Computed values

orthorhombic Tl$_{2}$PtSe$_{2}$ (thallium platinum selenide) (Pbam), (100) slab; r2SCAN+rVV10; E$_{vac}$ − E$_{VBM}$ 4.25 eV
monoclinic Be$_{3}$Al$_{2}$GeSe$_{4}$ (20$\bar{1}$) (C2); r2SCAN+rVV10; E$_{vac}$ − E$_{VBM}$ 5.51 eV
orthorhombic AuVO$_{3}$ (gold vanadium oxide) (Imma), (100) slab; r2SCAN; E$_{vac}$ − E$_{VBM}$ 5.89 eV
monoclinic Hf$_{3}$Be$_{2}$C$_{4}$ (hafnium beryllium carbide) (C2/c), (100) slab; r2SCAN; E$_{vac}$ − E$_{VBM}$ 4.20 eV
orthorhombic K$_{3}$InP$_{2}$ (potassium indium phosphide) (Ibam), (100) slab; r2SCAN; E$_{vac}$ − E$_{VBM}$ 2.29 eV
monoclinic Ba$_{2}$LuTaS$_{6}$ (barium lutetium tantalum sulfide) (P2$_{1}$/c), (010) slab; r2SCAN; E$_{vac}$ − E$_{VBM}$ 6.02 eV
trigonal KCu$_{3}$O$_{2}$ (potassium copper oxide) (P$\bar{3}$m1), (0001) slab; r2SCAN+rVV10; E$_{vac}$ − E$_{VBM}$ 2.53 eV
tetragonal NaIn$_{5}$Te$_{8}$ (sodium indium telluride) (I$\bar{4}$m2), (100) slab; r2SCAN+rVV10; E$_{vac}$ − E$_{VBM}$ 4.42 eV
Ba2LaGaO5 (P21/c), (301) surface; r2SCAN; E$_{vac}$ − E$_{VBM}$ 4.02 eV
orthorhombic PdSeS (001) (P2$_{1}$2$_{1}$2$_{1}$); r2SCAN+rVV10; E$_{vac}$ − E$_{VBM}$ 5.04 eV
rhombohedral RaPbF$_{6}$ (radium lead fluoride) (R$\bar{3}$), (11$\bar{2}$0) slab; r2SCAN; E$_{vac}$ − E$_{VBM}$ 9.57 eV
hexagonal TaSi$_{2}$N$_{4}$ (0001) (P6$_{3}$/mmc); r2SCAN; E$_{vac}$ − E$_{VBM}$ 5.66 eV